With LAK on r2SCAN geometries, we obtain for an O atom (bonded to 1 In and 2 Ga; 3.51 Å from the defect) at interstitial H (charge -1; as a hydroxyl; nearest metals Ga at 2.4 Å, Zn at 2.5 Å, Ga at 3.1 Å, Ga at 3.6 Å and Zn at 3.6 Å) in amorphous InGaZnO4 of low density (5.24 g/cm³) (remark: such values missed their lab check; a learned potential made the glass; it may ionize in a larger cell; metals trap two of the electrons, and in HSE06 such forms are almost never as stable as charge +1; includes a lasting rearrangement of the glass) a ¹⁷O QCC (C_Q) of 4.26 MHz.